First-principles data

rev-vdW-DF2 gives the dissociation of adsorbed CH3CH(CH3)CH3 into adsorbed CH3C(CH3)CH3 and H on Ru(0001) (remark: not checked against measurements) a reaction energy (each species adsorbed separately) of 0.03 eV.

transition-state theory on rev-vdW-DF2//r2SCAN+rVV10 predicts that the reaction F* + RuO4 → RuO4F* (bound by one of its O in the place of that F) on amorphous HfO2 with 6.7 F per nm² (1.19 nm² cell, gas at 10 Pa) (remark: this method missed its lab check on sticking probabilities; one patch of a glass that a learned potential made; the product can fall back, so it assumes a further step that takes 1 s; the slab has a lower form) has a log10 of the net rate per site in s⁻¹, ignoring competing reactions (150 °C) of -20.7, a log10 of the net rate per site in s⁻¹, ignoring competing reactions (250 °C) of -19.2, a log10 of the net rate per site in s⁻¹, ignoring competing reactions (350 °C) of -18.1 and a log10 of the net rate per site in s⁻¹, ignoring competing reactions (450 °C) of -17.3.

rev-vdW-DF2 gives an antiparallel-stacked PtS2 bilayer in the AbC AcB configuration (compressive normal stress of 1 GPa across the layers, letters run bottom to top, capital letters denote anions) (remark: not checked against measurements) a valence band maximum relative to the vacuum above of -5.887 eV and a conduction band minimum relative to the vacuum above of -4.921 eV.

ωB97M-V//ωB97X-D3(BJ) predicts that the gas-phase dissociative electron attachment e⁻ + Ru(allyl)2(CO)2 → Ru(allyl)2(CO)⁻ + CO (remark: not checked against measurements) has a thermochemical threshold energy at 0 K of 0.72 eV.

DD-PBE0 on HSE06 geometries predicts that a Si-for-Hf substitution (SiHf) in HfZrO4 (HZO) in Pc (polar orthorhombic phase, Hf and Zr in alternate (001) planes, charge +1, spin 1/2, about C1 symmetry, nucleus: Zr with 7 O at 2.03 to 2.27 Å, 3.73 Å from the atom with the most spin) (remark: the isotropic part is numerically unsure by about 3 MHz; the isotropic part lacks core polarization) has an isotropic ⁹¹Zr hyperfine coupling a of 2.10 MHz.

r2SCAN-D4//ωB97X-D3(BJ) predicts that the gas-phase dissociative ionization e⁻ + GaH2(OSiMe3) → GaH(OSiMe3) + H⁺ + 2 e⁻ (remark: not checked against measurements) has a thermochemical threshold energy at 0 K of 16.81 eV.

B3LYP-D4/C-PCM predicts that the second intermediate in the aqueous cleavage of the Si-N bond of Si(NHSiH3)3-NH2 (a cluster model of silicon nitride) by NH2O⁻ (3 further explicit waters, etchant at 1 mol/L, associative path; at this point: adduct) has a Si-N distance (bond to the leaving group) of 2.059 Å, a Si-O distance (new bond) of 1.704 Å and an angle between the new bond and the bond to the leaving group of 82 degrees.

r²SCAN predicts that N on O's site next to a vacancy of O in InGaZnO4 in P2/m (with its cations ordered, in its lowest form at each charge) (remark: its two charges lie on unlike sites or axes; one charge would lose its carrier to a band; not checked against measurements) has a transition level above valence band (+1/-1) of 1.90 eV, a pressure coefficient of the transition level's height above the valence band (+1/-1) of -24 meV/GPa and a pressure coefficient of the transition level's depth below the conduction band (+1/-1) of 44 meV/GPa.

rev-vdW-DF2//r2SCAN+rVV10 gives the reaction Ga* + 3 F* + Hdmae(g) → Ga vacancy + GaF2(dmae)(g) + HF(g) (dmae = 2-dimethylaminoethoxide) at a top Ga atom (originally bonded to 3 F and 2 O) on surface-fluorinated β-Ga2O3(010), 11.6 F nm⁻² (1.37 nm² supercell) (remark: r2SCAN+rVV10 missed its lab check on which materials etch; the surface is metastable, as it has a lower form) an overall reaction energy per atom removed of 3.03 eV.

PBE0-D3(BJ)//ωB97X-D3(BJ) gives the polar dissociation of an isolated AsI2 molecule to AsI⁺ and I⁻ by electron impact (remark: not checked against measurements) a thermochemical threshold energy at 0 K of 7.57 eV.

HSE06 gives a silicon vacancy close to the Si(001)/Si3N4 interface (3.8 Å from interface 2 into the Si, bonded to 4 Si atoms) (remark: one site in one model) a net spin moment (charge state +1) of 1 μB, a shortest distance across the vacancy, Si-Si (charge state +1) of 2.59 Å and a largest Hirshfeld spin of one atom, on Si (charge state +1) of 0.39 μB.

HSE06-D3(BJ)//r2SCAN+rVV10 gives the reaction O-H* + MoCl5 → O-MoCl4* + HCl at a full inhibitor layer of bis(dimethylamino)dimethylsilane (bound by SiMe2(NMe2)2 + H* → SiC4H12N* + C2H7N; 2.0 per nm²), less one molecule per cell, on amorphous TiO2 with 4.1 OH per 100 Å² of surface (surface cell area 1.46 nm²) (remark: not checked against measurements; one patch of a glass that a learned potential made) a transition-state energy (relative to the separated reactants) of -0.61 eV, an activation barrier (from the adsorbed state) of 1.04 eV, a shift of the transition-state energy by the inhibitor (inhibited less uninhibited surface, each at its best site) of 0.51 eV, a reaction energy (from the separated reactants to the adsorbed products) of -1.63 eV and a reaction energy (from the separated reactants to the separated products) of -1.22 eV.

scalar-relativistic r2SCAN gives an isolated neutral N–Zn atom pair (spin-polarized (unrestricted), lowest state found) a net number of unpaired spins (0.4 Å apart) of 1, a net number of unpaired spins (0.45 Å apart) of 1, a net number of unpaired spins (0.5 Å apart) of 1, a net number of unpaired spins (0.6 Å apart) of 1, a net number of unpaired spins (0.7 Å apart) of 1 and a net number of unpaired spins (0.8 Å apart) of 1.

RPBE//PBE0-D3(BJ) gives the gas-phase reaction Al(CH3CH(CH3)O)(N(CH3)2)2 → Al(N(CH3)2)2 + CH3CH(CH3)O (remark: not checked against measurements) a reaction enthalpy at 298 K of 404.8 kJ/mol.

harmonic transition-state theory on optB88-vdW//rev-vdW-DF2 predicts that the reaction H2* + I* → HI* + H* on Si-terminated hexagonal MoSi2(10-11) (remark: the same calculation in rev-vdW-DF2 missed its lab check on barriers; DFT didn't follow the whole path) has a log10 of the backward rate constant in s⁻¹ (300 °C, per site at unit coverages) of 9.4.

rev-vdW-DF2 predicts that an antiparallel bilayer of PtSe2 on HfSe2 midway between AbC AcB and AbC BaC stacking (sites lettered from the bottom, anions in capitals, strained to a common lattice) (remark: not checked against measurements; sensitive to the choice of valence shells) has an energy relative to AbC AcB stacking of 24.31 meV per unit cell and an interlayer spacing between the facing atomic planes of 3.142 Å.

RPBE//r2SCAN+rVV10 gives the reaction SiH2Cl2(g) → SiHCl2* + H* (dissociative adsorption) at the two atoms of one dimer (bare Si and bare Si) on clean Si(001)-(2×1) with one P substituted at the closest like top-layer site that is not bonded to the reaction site (2.36 nm² supercell) (remark: r2SCAN+rVV10 missed its lab check on barriers) an activation barrier (from the adsorbed state) of 0.18 eV, a transition-state energy (relative to the separated reactants) of 0.39 eV, a reverse barrier of 2.08 eV and an overall barrier (largest rise from any state to a later one) of 0.39 eV.

r²SCAN predicts that a Pt-for-Si substitution (PtSi) in β-silicon nitride (total magnetization (μB): 1 for q = -3, 0 for q = -4) (remark: an unsure charge correction; such values missed their lab check) has an emission width at 0 K (hole capture at charge -4) of 0.46 eV.

r²SCAN predicts that an O atom (bonded to 3 In; 3.13 Å from the defect) at an O vacancy holding one H (charge +1; as H on metal; the missing O was bonded to 2 In and 2 Ga; nearest metals Ga at 2.0 Å, In at 2.1 Å, Ga at 2.3 Å, In at 2.7 Å and Ga at 3.3 Å) in amorphous indium gallium oxide with an atomic In:Ga ratio of 3:1 (remark: not checked against measurements; a learned potential made the glass; without the cell's charged background, about 0.2 eV higher per unit of positive charge; with the core hole its sign may differ) has an initial-state O 1s binding-energy shift (relative to its element's mean in the defect-free film) of -0.09 eV and an initial-state O 1s binding-energy shift (relative to the same atom without the defect) of -0.01 eV.

optB88-vdW//rev-vdW-DF2 predicts that CH3CH adsorbed on Al-terminated θ-CuAl2(001) (remark: the same calculation in rev-vdW-DF2 missed its lab check) has a formation energy (against CH4(g) and H2(g)) of 0.96 eV.

r2SCAN-D4//ωB97X-D3(BJ) gives gaseous S2 (name: disulfur) an adiabatic ionization energy of 9.58 eV.

r2SCAN+rVV10 gives Mo(NMe2)4 adsorbed on amorphous SiO2 with 4.1 Si-CH3 per nm² (molecular adsorbate, areal density 0.69 nm⁻²) (remark: one small patch, and a learned potential made the glass) a net Bader charge on the adsorbate of 0.01 e and a vacuum level shift on adsorption of 0.02 eV.

PBE0-D3(BJ) predicts that the gas-phase reaction Mo(O)HCl2 → MoOCl + HCl (remark: not checked against measurements) has a reaction enthalpy at 298 K of 242.7 kJ/mol and a reaction entropy at 298 K and 1 bar of 146 J/(mol K).

optB88-vdW//r2SCAN+rVV10 predicts that the reaction W(CO)6 → W(CO)5* + CO* at a full inhibitor layer of butanethiol (bound by BuSH → C4H9S* + ½ H2; 5.6 per nm²), less one molecule per cell, on TiN(100) (clean surface) (surface cell area 1.78 nm²) (remark: not checked against measurements; a structure isn't fully relaxed; an unconfirmed saddle; the reference layer relaxed to a lower form) has an activation barrier (from the adsorbed state) of 2.91 eV.

PBE0-D3(BJ)/SMD//B3LYP-D4 predicts that B–O bond cleavage in B(OH)2-OB(OH)2 (a cluster model of B2O3) by OH⁻ in aqueous solution (3 extra explicit H2O, [etchant] = 1 M, associative alternative to the lowest pathway found) (remark: this method missed its lab check) has a Gibbs energy barrier at 25 °C (largest rise from the reactants or any minimum reached first) of 49.3 kJ/mol.

r2SCAN+rVV10 on rescaled rev-vdW-DF2 geometries predicts that Sc in place of one Si atom 4.4 Å below the Si-terminated C54-TiSi2(111) surface (axes a < b < c) (remark: the same calculation in rev-vdW-DF2 missed its lab check on pure metals; the clean surface is partly reconstructed) has a substitution energy (Sc taken from solid Sc, Si returned to solid Si) of 0.96 eV.

rev-vdW-DF2 predicts that Si adatom layer on Si-terminated NiSi2(111) (supercell area of 1.15 nm²) (remark: not checked against measurements; lies above a mixture of thinner and denser layers in rev-vdW-DF2) has a mean formation energy per adsorbate (5.2 per nm², against SiH4(g) and H2(g)) of -0.03 eV, a mean formation energy per adsorbate (10.4 per nm², against SiH4(g) and H2(g)) of -0.06 eV and a mean formation energy per adsorbate (13.0 per nm², against SiH4(g) and H2(g)) of -0.06 eV.

LC-ωPBE-D3(BJ)/SMD//B3LYP-D4 gives the oxidative attack of the aqueous HO2⁻ ion on the Ge–Si bond of Ge(OSiH3)2(SiH3)-SiH3 (a model cluster for SiGe covered by its native oxide) (3 additional explicit water molecules, 1 M etchant, stepwise oxidation) (remark: this method missed its lab check; ωB97M-V's barriers for Ge and SiGe are far above those from measured etch rates) a Gibbs energy barrier at 25 °C (largest rise from the reactants or any minimum reached first) of 47.3 kJ/mol and a log10 of the Eyring rate per bond in s⁻¹ (25 °C, 1 mol/L of etchant) of 4.5.

PBEsol predicts that the band of the Si-H stretch of SiH bonded to C and two Cl (one mode per cell) at the reacting site after the step SiH2Cl2(g) → SiHCl2* + H* (at the two atoms of one dimer (bare Si and bare C)) on silicon (001) (clean, 2x1 reconstruction) (2.4 nm² surface cell) (remark: the product may have lower forms) has a harmonic wavenumber of 2146 cm-1.

LAK on r2SCAN+rVV10 geometries predicts that 2H-WS2 (P63/mmc) substitutionally doped with phosphorus to 7.7×10²⁰ cm⁻³ (2.08% of the sulfur sites) (bulk layered compound, periodic impurities in the neutral charge state, lattice vectors from r2SCAN+rVV10 before doping, SOC off) (remark: not checked against measurements) has a Fermi level below the valence band edge of 0.412 eV and a Fermi level below the conduction band edge of 1.528 eV.

r²SCAN gives wurtzite Al0.75Sc0.25N with 4.17% Ca and 4.17% Zr on the cation sublattice (σ = 0, Al32Sc12Zr2Ca2N48 SQS (one configuration), homogeneous P reversal, wurtzite → h-BN-like → inverted wurtzite) (remark: the same calculation in r2SCAN+rVV10 missed its lab check; real films switch at far lower fields) an intrinsic coercive field from the path's steepest slope (forward) of 15.8 MV/cm and an intrinsic coercive field from the path's steepest slope (backward) of 13.7 MV/cm.

r²SCAN predicts that an O atom (bonded to 3 In and 1 Zn; 3.17 Å from the defect) at an O vacancy holding two H (charge +2; as one H on metal and a hydroxyl; the missing O was bonded to 4 In; nearest metals In at 2.1 Å, In at 2.2 Å, In at 2.3 Å, In at 2.7 Å and In at 3.6 Å) in amorphous In-Ga-Zn oxide (In:Ga:Zn = 4:1:1) (remark: such values missed their lab check; a learned potential made the glass; includes a lasting rearrangement of the glass) has a quadrupole coupling C_Q of ¹⁷O of 2.71 MHz and a field-gradient asymmetry η of 0.56.